r2SCAN meta-GGA run on ScZr2NbO (space group P4/mmm, tetragonal) finished: quadrupole coupling size (Zr) = 10.4 MHz, highest NQR line (Zr) = 3.11 MHz, field gradient Vzz (Nb) = 2.24 ×10²¹ V/m², field gradient's asymmetry (Nb) = 0.00, quadrupole coupling size (Nb) = 17.4 MHz, highest NQR line (Nb) = 2.89 MHz